Calculated properties

Crystal & Space group & Case & Theory & Remark & Result \\
\hline
hexagonal Laves phase TmOs$_{2}$ & - & - & r²SCAN & - & electron-phonon resistivity at 300 K 80.7 micro-ohm cm \\
Ra2BaNiO4 & P4/nmm & - & r²SCAN+U & - & V/N 19.1 A^3/atom \\
hexagonal S2 Ta1 Tl3 & P$\bar{6}$m2 & - & r²SCAN+rVV10 & - & compression modulus 53 GPa \\
monoclinic Ga2 Te5 & P2$_{1}$/c & - & phonons at Γ and the response to a field (r²SCAN+rVV10) & - & DC dielectric constant specified in the AMSET settings 25.1; effective phonon energy for polar optical scattering 16 meV \\
orthorhombic Cr2 Ni1 O7 & Pnma & - & r²SCAN+U & the magnetic order is undecided & max. atomic moment 1.68 μ_B; saturation magnetization 0.14 T; ferromagnetic stabilization energy relative to the lowest competing magnetic order 0.0 meV per magnetic atom \\
trigonal Ga1 In1 Se2 Si1 & P3m1 & - & HSE06 & - & calculated smallest valence-to-conduction band separation at the same k-point 1.36 eV \\
tetragonal As1 Be2 Li2 P1 & P4/nmm & temperature: 300 & r²SCAN & - & largest eigenvalue of κ$_{lat}$ (r2SCAN, phonon BTE, T = 300 K) 9.12 W/m-K; isotopically pure average lattice thermal conductivity at 300 K (r2SCAN, BTE) 6.95 W/m-K; proportion of heat-carrying phonon scattering due to four-phonon interactions in an r2SCAN BTE calculation at 300 K 9.9 %; Λ at κ$_{cum}$/κ$_{L}$ = 0.5 (r2SCAN phonon BTE, 300 K) 14.1 nm; κ$_{L}$ along a at 300 K (BTE, r2SCAN) 9.12 W/m-K; κ$_{L}$ along b at 300 K (r2SCAN, phonon BTE) 9.12 W/m-K \\
triclinic O6 Te1 Ti2 & P1 & - & r²SCAN+rVV10 & - & calculated density 4.64 g/cm³; atomization energy per atom 5.87 eV/atom \\
cubic Hf1 Ir2 & Fm$\bar{3}$m & - & r²SCAN & - & shear modulus G 26.9 GPa; modulus of elasticity 77 GPa \\
cubic Na3 O4 P1 & P$\bar{4}$3n & - & HSE06 & - & calculated band gap 5.68 eV \\
C15b Laves phase CaMgNi$_{4}$ & - & - & r²SCAN & - & avg. imaginary dielectric constant from band-to-band transitions (800–2500 nm) 48.6; average C$_{abs}$/V of a small sphere in water (λ = 700–1350 nm) 4.4 μm² per μm³; average C$_{abs}$/V of a small sphere in water (λ = 400–700 nm) 23.9 μm² per μm³ \\
monoclinic Ba2 O6 Pb1 Sb1(10$\bar{1}$) & C2/m & - & r²SCAN & - & work function φ 3.57 eV \\